First-principles data

ordered In0.5Al0.5P (space group P-4m2), O-for-P substitution
functional: DFT-r2SCAN
Bader charge on O for defect charge state q = +1: -1.66 e
Bader charge on O for defect charge state q = -1: -1.72 e